Simulation summary

According to PBEsol on r²SCAN geometries, the model's 44 Mo atoms bonded to 14 Mo in the electrode in a stack of monoclinic HfO2(010) between Mo(110) electrodes with 5.6 more O per nm² (remark: atoms' shifts narrowly missed their lab check; one small model of the interface) has an average initial-state Mo 3d chemical shift from the mean binding energy in the electrode interior of -0.02 eV, a minimum initial-state Mo 3d core-level shift relative to the mean line inside the electrode of -0.13 eV and a highest initial-state Mo 3d chemical shift referenced to the mean peak position inside the electrode of 0.04 eV.